DFT results

CuMnVO4 (space group Cmcm, #63) by r2SCAN, with a whole hole → σ_abs at the first O K-edge XAS peak (FCH) 0.706 Mb, photon energy of the first O K-edge NEXAFS peak (FCH) 530.96 eV, position of the first maximum in the first derivative of the full-core-hole O K-edge XAS spectrum 530.4 eV, position of the most intense feature in the oxygen K-edge spectrum calculated with a full 1s hole 532.9 eV
CuMnO2 (space group C2/m, #12) by r2SCAN, with a whole hole → σ_abs at the first O K-edge XAS peak (FCH) 0.959 Mb, photon energy of the first O K-edge NEXAFS peak (FCH) 532.85 eV, position of the first maximum in the first derivative of the full-core-hole O K-edge XAS spectrum 530.2 eV, position of the most intense feature in the oxygen K-edge spectrum calculated with a full 1s hole 541.2 eV
Cu3(SeO3)2F2 (space group C2/m) by r2SCAN, with a whole hole → σ_abs at the first O K-edge XAS peak (FCH) 1.296 Mb, photon energy of the first O K-edge NEXAFS peak (FCH) 532.04 eV, position of the first maximum in the first derivative of the full-core-hole O K-edge XAS spectrum 530.1 eV, position of the most intense feature in the oxygen K-edge spectrum calculated with a full 1s hole 532.0 eV